First-principles data

formula	system	method	remark	result
fluorine-functionalized amorphous HfO$_2$ at a coverage of 6.7 F/nm²	reaction Ru(tmm)(CO)3 → Ru(tmm)(CO)2* + CO (Ru(tmm)(CO)3 = tricarbonyl(trimethylenemethane)ruthenium) at a full inhibitor layer of butanethiol (bound by BuSH + F* → C4H9S* + HF; 4.2 per nm²), less one molecule per cell,, 1.19 nm² surface unit cell, gas-phase pressure of 10 Pa	transition-state theory on ωB97M-V//r2SCAN+rVV10	not checked against measurements; one patch of a glass that a learned potential made; the slab has a lower form; with estimated vibrations	log10 of the net rate per site in s⁻¹ at 150 °C, ignoring competing reactions -12.4; log10 of the net rate per site in s⁻¹ at 250 °C, ignoring competing reactions -10.3; log10 of the net rate per site in s⁻¹ at 350 °C, ignoring competing reactions -8.7
bare TiN(100) surface	reaction [C2H5S]* + MoCl5 → Cl* + [C2H5S]MoCl4* at a full inhibitor layer of diethyl sulfide (bound by Et2S → C2H5S* + C2H5*; 2.2 per nm²), 1.78 nm² surface unit cell, gas-phase pressure of 10 Pa	transition-state theory on rev-vdW-DF2//r2SCAN+rVV10	not checked against measurements; from a constrained structure, not a true saddle; in the adsorbed product the ligand only bridges to the surface; no saddle was found; other bonds change too; the product can fall back, so it assumes a further step that takes 1 s; the separated products may be too high; with estimated vibrations	log10 of the net rate per site in s⁻¹ at 250 °C, ignoring competing reactions -1.2; log10 of the net rate per site in s⁻¹ at 400 °C, ignoring competing reactions -0.9; log10 of the net rate per site in s⁻¹ at 550 °C, ignoring competing reactions -0.8
amorphous SiO2 with 4.1 OH per nm²	reaction O-[C3H9Si]* + TiI4 → O-TiI3* + [C3H9Si]I at a full inhibitor layer of (dimethylamino)trimethylsilane (bound by SiMe3(NMe2) + H* → SiC3H9* + C2H7N; 2.8 per nm²), 1.45 nm² cell, gas at 10 Pa	transition-state theory on r2SCAN+rVV10	not checked against measurements; one patch of a glass that a learned potential made; the slab has a lower form; with estimated vibrations	log10 of the net rate per site in s⁻¹ at 250 °C, ignoring competing reactions -21.5; log10 of the net rate per site in s⁻¹ at 400 °C, ignoring competing reactions -17.2; log10 of the net rate per site in s⁻¹ at 550 °C, ignoring competing reactions -14.4
bare Cu(111) surface	reaction 2 CH3SO3* → C2H6SO3* + SO3* at a full inhibitor layer of methanesulfonic acid (bound by MeSO3H → CH3SO3* + ½ H2; 5.4 per nm²), surface cell area 1.48 nm²	transition-state theory on r2SCAN+rVV10	this method missed its lab check on layers' densities and losses; faster ways of decomposing weren't searched; other bonds change too; the product can fall back, so it assumes a further step that takes 1 s; the products may lie far above their lowest places; with estimated vibrations	log10 of the net rate per site in s⁻¹ at 150 °C, ignoring competing reactions -14.0; log10 of the net rate per site in s⁻¹ at 250 °C, ignoring competing reactions -11.3; log10 of the net rate per site in s⁻¹ at 350 °C, ignoring competing reactions -9.5; log10 of the net rate per site in s⁻¹ at 450 °C, ignoring competing reactions -8.2
bare Ru(0001) surface	reaction Rh(acac)3 → C15H20O6Rh* + H* (by C-H scission; Rh(acac)3 = tris(acetylacetonato)rhodium) at a full inhibitor layer of (dimethylamino)trimethylsilane (bound by SiMe3(NMe2) → SiC5H14N* + ½ H2; 1.9 per nm²), less one molecule per cell,, 1.57 nm² surface unit cell, gas-phase pressure of 10 Pa	transition-state theory on optB88-vdW//r2SCAN+rVV10	not checked against measurements; a higher saddle may lie on the way; an unconfirmed saddle; assumes that the H is carried off; with estimated vibrations	log10 of the net rate per site in s⁻¹ at 150 °C, ignoring competing reactions 4.1; log10 of the net rate per site in s⁻¹ at 250 °C, ignoring competing reactions 4.1; log10 of the net rate per site in s⁻¹ at 350 °C, ignoring competing reactions 4.0
W(110) + (2×1)-O(3-fold hollow) at θ = 1/2	reaction MoO2Cl2 → MoOCl2* + O* at a full inhibitor layer of aniline (bound by aniline → C6H6N* + ½ H2; 3.5 per nm²), 1.70 nm² surface unit cell, gas-phase pressure of 10 Pa	transition-state theory on rev-vdW-DF2//r2SCAN+rVV10	not checked against measurements; from a constrained structure, not a true saddle; the product can fall back, so it assumes a further step that takes 1 s; the top may be a constrained point on the way into the layer; with estimated vibrations	log10 of the net rate per site in s⁻¹ at 250 °C, ignoring competing reactions -13.0; log10 of the net rate per site in s⁻¹ at 400 °C, ignoring competing reactions -13.2; log10 of the net rate per site in s⁻¹ at 550 °C, ignoring competing reactions -13.4
wz-CoO(0001) with 5.7 bridging OH nm⁻², as a model of the native oxide on cobalt	reaction O-H* + Mo(NtBu)2(NMe2)2 → O-Mo(NtBu)(NHtBu)(NMe2)2* (Mo(NtBu)2(NMe2)2 = bis(tert-butylimido)bis(dimethylamido)molybdenum), 1.40 nm² surface unit cell, gas-phase pressure of 10 Pa	transition-state theory on optB88-vdW//r2SCAN+rVV10	r2SCAN+rVV10 missed its lab check on sticking probabilities; the product can fall back, so it assumes a further step that takes 1 s; this method nearly closes the oxide's gap; with estimated vibrations	log10 of the net rate per site in s⁻¹ at 150 °C, ignoring competing reactions 4.1; log10 of the net rate per site in s⁻¹ at 250 °C, ignoring competing reactions 1.4; log10 of the net rate per site in s⁻¹ at 350 °C, ignoring competing reactions -2.0; log10 of the net rate per site in s⁻¹ at 450 °C, ignoring competing reactions -4.4